An N atom (bonded to 2 C and Ti) of intact adsorbed Ti(NMe2)4 on bare MgO(100) surface (adsorbate coverage of 0.71 per nm²) was studied in r2SCAN ΔSCF on r2SCAN+rVV10 geometries (remark: not checked against measurements), where its N 1s core-level shift with respect to N bound to 2 C and Ti in gaseous Ti(NMe2)4 equals -0.76 eV, its initial-state part of the N 1s shift (relative to N bonded to 2 C and Ti in gaseous Ti(NMe2)4) equals 0.11 eV and its final-state (screening) part of the N 1s shift (relative to N bonded to 2 C and Ti in gaseous Ti(NMe2)4) equals -0.87 eV.

An O atom (bonded to 3 In and 1 Zn; 3.53 Å from the defect) at interstitial H (charge +1; as a hydroxyl; nearest metals In at 2.6 Å, Zn at 2.6 Å, In at 2.7 Å, In at 2.9 Å and In at 3.0 Å) in a-In-Zn-O (cation ratio In:Zn = 1:1) was studied in LAK on r2SCAN geometries (remark: such values missed their lab check; a learned potential made the glass; includes a lasting rearrangement of the glass), where its ¹⁷O quadrupolar coupling constant C_Q equals 2.94 MHz.

Within HSE06, Sc-substituted wurtzite GaN (41.7% of all cation sites) with substitution limited to every second c-plane cation layer (Ga$_{28}$Sc$_{20}$N$_{48}$ periodic cell, no epitaxial constraint, relaxed lattice) (remark: not checked against measurements) is found to have a k$_t$^2 of 7.0 %.

Within HSE06 on r2SCAN+rVV10 geometries, the polar Pca2₁ phase of ZrO$_2$ with 6.25 cat.% Sc and compensating vacancies on 1.56% of O sites ((001) film under +2% biaxial strain, one quasirandom Zr$_{30}$Sc$_2$O$_{63}$ supercell, lowest of the unconstrained polarization-reversal paths found, 32 f.u. reversed) (remark: not checked against measurements; the path passes a structure below both polar states) is found to have a ferroelectric switching barrier of 5.4 meV per formula unit.

Within r2SCAN+rVV10//rev-vdW-DF2, the elementary step SiI$_2$OCH(CH$_2$N(CH$_3$)$_2$)(CH$_3$)* → SiI$_2$* + dmap* over Si-terminated NiSi$_2$(111) (dmap: 1-dimethylamino-2-propoxide) (remark: the same calculation in rev-vdW-DF2 missed its lab check; the saddle has no imaginary mode on a rigid slab; a reactant or product has no intact minimum) is found to have an energy barrier for the surface reaction from the adsorbed initial state of 0.74 eV.

The reaction Si-C + H2 → Si-H + H-C of one molecule with one Si-C bond in SiCO glass without hydrogen (carbon content 9 at.%, represented by Si$_{42}$C$_{10}$O$_{64}$) (for a single site chosen for its low-energy transition state, bond length 2.05 Å, the Si under attack bound to 2 O and 2 C and the departing C to 4 Si, Si–C–Si angles to the bond 100°, 101° and 113°) was studied in r2SCAN on r2SCAN+rVV10 geometries (remark: not checked against measurements; the glass is a bond-switching model), where its ΔE(free molecule + empty glass → pre-reaction complex) equals -0.03 eV.

Within DD-PBE0 on HSE06 geometries, N at the O position ($\mathrm{N_{O}}$) in anatase (titania) (charge 0, spin 1/2, about C2v symmetry, nucleus: O with 3 Ti at 1.92 to 1.99 Å, 3.12 Å from the atom with the most spin, mean of 2 alike) (remark: this charge is never the stable one; the sign means little, as η is near 1) is found to have a nuclear quadrupole coupling constant of ¹⁷O of -1.08 MHz.

Within ωB97X-D3(BJ), an intermediate of the gas-phase reaction Si(OCH3)3(CH2CH2CH3) + Si(NH2)4 → Si(NH2)(OCH3)2(CH2CH2CH3) + Si(NH2)3(OCH3) (singlet, with both the old and the new bonds; second reactant: a molecular model of an amino group; surface modeled: silicon nitride) is found to have a separation of the silicon and oxygen atoms between which the reaction forms a bond of 1.95 Å and a Mayer bond order (MBO) of the Si–O bond created during the reaction of 0.52.